At the PBEsol+D3(BJ) level, the (10-10) Cs<sub>3</sub>F<sub>2</sub>Cl surface in P-3m1, #164 (film thickness 15.2 Å) shows a conduction band minimum below the vacuum level of 0.73 eV.
According to GGA-PBEsol, the (11-20) surface of NbAu2Ag in R3m (4.4 Å film) has a WF of 4.60 eV.
According to HSE, a neutral Ga antisite on the Pt site (site 2 of 3) in Ga<sub>3</sub>Pt<sub>4</sub>ScLa<sub>2</sub> in P-4m2, #115 (supercell of 30 atoms) has a near-Fermi-level density of states (DOS, window half-width ≈ 0.4 eV) of 0.512 states/eV per atom.
According to r²SCAN, Cd substituting for Si in β-Sr2SiO4 in P21/c (1 in 4) (remark: doubtful: two programs disagree under PBEsol) has a M<sub>tot</sub> per cell of 2 μB and a maximum spin magnetic moment on a single atom of 0.615 μB.
According to HISS, Y<sub>3</sub>Si<sub>2</sub> in P4/mbm, #127 has a near-Fermi-level density of states (DOS, window half-width ≈ 0.4 eV) of 0.610 states/eV per atom.
According to r²SCAN, the (100) GaCd<sub>2</sub>AgS<sub>4</sub> surface in I-42m, #121 (film thickness 8.6 Å) has a conduction band minimum below the vacuum level of 4.72 eV.
At the r²SCAN+rVV10 level, a neutral Fe vacancy defect in PdFe<sub>4</sub>Hf in F-43m, #216 (24-atom supercell, referenced to the pure elements) shows a ΔE<sub>f</sub> of 1.80 eV.
According to r²SCAN, LiAuAgPO<sub>4</sub> in I-4, #82 has an electron band mass of 0.51 m_0.
According to SCAN, Sn<sub>2</sub>AgAuCo in P3m1, #156 has a near-Fermi-level density of states (DOS, window half-width ≈ 0.4 eV) of 0.383 states/eV per atom, a spin polarization near the Fermi level of -21.02 % and a maximum spin magnetic moment on a single atom of 0.555 μB.
According to r²SCAN+D3(BJ), a Sb-for-Ge substitution in K<sub>3</sub>H<sub>2</sub>GeNO<sub>3</sub> in P-1, #2 (1 out of 4) (remark: doubtful: it includes the strain energy of another functional's geometry) has a ΔE<sub>sub</sub> of 2.63 eV.
According to PET-OMat-S (machine-learned potential), Ti8Mn2Co5Rh in I4/mmm has a V/N of 13.4 Å3/atom.
At the GGA-PBEsol level, the (100) surface of Zn5S2Te3 in I-4m2 (6.2 Å film) (remark: doubtful: the cells may differ in a second way, such as a distortion that only some of them made, so their differences needn't come from the stated change) shows a conduction band minimum below the vacuum level of 3.77 eV.